DFT results

Formula, Symmetry, Case, Theory, Result
ordered Mg0.5Zn0.5O, P-4m2, "+2% (001) biaxial strain, out-of-plane dimension fixed", DFT (LDA), "energy relative to the unstrained cell 8.114 meV/atom; mean in-plane stress, positive in tension 5.743 GPa"
SrGaAl2Si, P-3m1, "uniaxially strained by +2% along [1-100], zero transverse strain", DFT (r2SCAN), mean distance to the nearest neighbour 2.700 Å; shortest distance from Al to its first shell of neighbours 2.562 Å; longest distance from Al to its first shell of neighbours 2.982 Å